Be0.5Zr0.5O0.91N0.39 on 4H-SiC by r2SCAN with hybrid band edges (remark: a learned potential made the glass; this method failed a lab check: barrier for electrons) → CBO (Be0.5Zr0.5O0.91N0.39 relative to 4H-SiC) 0.0490 eV
orthorhombic IrGe (001)/tetragonal KAgO (110) interface, lattice match 2 by r2SCAN+rVV10 with HSE06 band edges (remark: this method failed a lab check: a barrier's change between two metals on one substrate) → Schottky barrier Φ_n 0.554 eV, Schottky barrier Φ_p 2.41 eV
hexagonal WC (10-10)/cubic SrTiO3 (110) interface by r2SCAN+rVV10 with HSE06 band edges (remark: this method failed a lab check: a barrier's change between two metals on one substrate) → Schottky barrier Φ_n 0.120 eV, Schottky barrier Φ_p 3.22 eV
monoclinic TaAs2 (20-1)/tetragonal Ga2AsP (100) [zincblende (110)] interface by r2SCAN+rVV10 with HSE06 band edges (remark: this method failed a lab check: a barrier's change between two metals on one substrate) → Schottky barrier Φ_n 0.906 eV, Schottky barrier Φ_p 0.853 eV
fcc Ag (100)/orthorhombic InPO4 (011) interface by r2SCAN+rVV10 with HSE06 band edges (remark: this method failed a lab check: a barrier's change between two metals on one substrate) → Schottky barrier Φ_n 1.32 eV, Schottky barrier Φ_p 3.21 eV
P63/mmc NiSb(10-11) on F-43m ErNiSb(110) by r2SCAN+rVV10 with HSE06 band edges (remark: this method failed a lab check: a barrier's change between two metals on one substrate; 4f levels left out) → Schottky barrier Φ_n 0.263 eV, Schottky barrier Φ_p 0.135 eV
Mo (110)/Ga2O3 (0001) (corundum type) by r2SCAN+rVV10 with HSE06 band edges → Schottky barrier Φ_n 0.996 eV
Mo (110)/B-type pentoxide-structured Ta2O5 (110) by r2SCAN+rVV10 with HSE06 band edges → Schottky barrier Φ_n 0.913 eV
orthorhombic NbB (111)/cubic InAs (110) interface, lattice match 2 by r2SCAN+rVV10 with HSE06 band edges (remark: this method failed a lab check: a barrier's change between two metals on one substrate) → Schottky barrier Φ_n -0.321 eV, Schottky barrier Φ_p 0.611 eV
fcc Al (110)/cubic K2SnCl6 (110) interface by r2SCAN+rVV10 with HSE06 band edges (remark: this method failed a lab check: a barrier's change between two metals on one substrate) → Schottky barrier Φ_n 0.00883 eV, Schottky barrier Φ_p 3.69 eV
Immm Nb3B4(001) on Pnma LaScO3(001) by r2SCAN+rVV10 with HSE06 band edges (remark: this method failed a lab check: a barrier's change between two metals on one substrate) → Schottky barrier Φ_n 1.65 eV, Schottky barrier Φ_p 4.19 eV
YSi/Si (111) stack by r2SCAN with HSE06 band edges → Schottky barrier Φ_n 0.441 eV, Schottky barrier Φ_p 0.678 eV
I4/mcm CuAl2(101) on P21/c ZrO2(111) by r2SCAN+rVV10 with HSE06 band edges (remark: this method failed a lab check: a barrier's change between two metals on one substrate) → Schottky barrier Φ_n 0.539 eV, Schottky barrier Φ_p 4.66 eV
fcc Pd (100)/orthorhombic CaZrO3 (010) interface by r2SCAN+rVV10 with HSE06 band edges (remark: this method failed a lab check: a barrier's change between two metals on one substrate) → Schottky barrier Φ_n 2.87 eV, Schottky barrier Φ_p 2.77 eV
cubic TiN (100)/zircon-type TaBO4 (110) interface by r2SCAN+rVV10 with HSE06 band edges (remark: this method failed a lab check: a barrier's change between two metals on one substrate) → Schottky barrier Φ_n 0.710 eV, Schottky barrier Φ_p 4.58 eV
fcc Pd (100)/orthorhombic Bi2SiO5 (110) interface by r2SCAN+rVV10 with HSE06 band edges (remark: this method failed a lab check: a barrier's change between two metals on one substrate) → Schottky barrier Φ_n 1.92 eV, Schottky barrier Φ_p 1.82 eV